First-principles data

With r²SCAN+rVV10, we obtain for an isolated slab with 6 metal-atom layers built from bulk P42/nmc HfO₂ in the (110) orientation (reference cell for hkl: 3.6 × 3.6 × 5.2 Å, adsorbate loading per face: 1 H₂O per 26 Å²) (remark: not checked against measurements; it may have no barrier to the lower form; sensitive to the arrangement of H; only metastable) a mean bond length of O bound to 2 cations (at the face with the lower vacuum level) of 2.01 Å, a mean Bader charge of O bound to 2 cations (at the face with the lower vacuum level) of -1.26 e, a mean bond length of O bound to 3 cations (at the face with the lower vacuum level) of 2.12 Å, a mean Bader charge of O bound to 3 cations (at the face with the lower vacuum level) of -1.34 e, a mean bond length of OH bound to 2 cations (at the face with the lower vacuum level) of 2.17 Å and a mean Bader charge of OH bound to 2 cations (at the face with the lower vacuum level) of -0.68 e.
With r²SCAN+rVV10, we obtain for a free-standing (010) slab of polar orthorhombic (Pca21) Hf₀.₅Zr₀.₅O₂ with 5 cation layers (polarization along the c axis, alternating Hf/Zr layers, bare surfaces) (remark: not checked against measurements) a mean bond length of O bound to 2 cations (at the face with the lower vacuum level) of 1.98 Å, a mean Bader charge of O bound to 2 cations (at the face with the lower vacuum level) of -1.23 e, a mean bond length of O bound to 4 cations (at the face with the lower vacuum level) of 2.22 Å and a mean Bader charge of O bound to 4 cations (at the face with the lower vacuum level) of -1.37 e.
With r²SCAN+rVV10, we obtain for a free-standing (011) slab of polar orthorhombic (Pca21) ZrO₂ with 8 cation layers (in-plane lattice biaxially strained by +3%, c is the polar axis, negative face decorated with H⁺ and positive face with OH⁻, each at 1 per 40 Å²) (remark: not checked against measurements) a mean bond length of O bound to 2 cations (at the polarization's positive face) of 2.00 Å, a mean Bader charge of O bound to 2 cations (at the polarization's positive face) of -1.25 e, a mean bond length of O bound to 3 cations (at the polarization's positive face) of 2.14 Å, a mean Bader charge of O bound to 3 cations (at the polarization's positive face) of -1.30 e, a mean bond length of OH bound to 1 cation (at the polarization's positive face) of 1.94 Å and a mean Bader charge of OH bound to 1 cation (at the polarization's positive face) of -0.63 e.
Calculations on a free-standing (10-10) film of 4 cation layers cut from hexagonal (P-3m1) La2O3 (clean slab, indexed to a 3.9 × 3.9 × 6.1 Å bulk cell) with r²SCAN+rVV10 (remark: not checked against measurements; it may have no barrier to the lower form; only metastable) yield a mean bond length of O bound to 2 cations (at the face with the lower vacuum level) of 2.22 Å, a mean Bader charge of O bound to 2 cations (at the face with the lower vacuum level) of -1.35 e, a mean bond length of O bound to 4 cations (at the face with the lower vacuum level) of 2.47 Å and a mean Bader charge of O bound to 4 cations (at the face with the lower vacuum level) of -1.39 e.